Simulation summary

P_C in β-silicon carbide ([defect] = 1×10²⁰ cm⁻³, q = +1, ignoring scattering from mobile carriers) was studied in r2SCAN + T-matrix and Boltzmann transport (remark: this method missed its lab check on dopants that give free carriers; the defect's scattering is probably a little low), where its average inverse relaxation time for phonon-defect scattering at 2 THz (force-constant change ΔK only) equals 0.024 ns⁻¹, its average inverse relaxation time for phonon-defect scattering at 3 THz (force-constant change ΔK only) equals 0.15 ns⁻¹, its average inverse relaxation time for phonon-defect scattering at 4 THz (force-constant change ΔK only) equals 0.59 ns⁻¹, its average inverse relaxation time for phonon-defect scattering at 6 THz (force-constant change ΔK only) equals 4.8 ns⁻¹, its average inverse relaxation time for phonon-defect scattering at 8 THz (force-constant change ΔK only) equals 45 ns⁻¹ and its average inverse relaxation time for phonon-defect scattering at 12 THz (force-constant change ΔK only) equals 49 ns⁻¹.